{"compound": "Fd-3m NdPt2(100) on I-42m Cu2ZnGeS4(001)", "method": "r2SCAN+rVV10", "remark": "this method failed a lab check: work of separation", "interface separation energy [J m-2]": 2.05}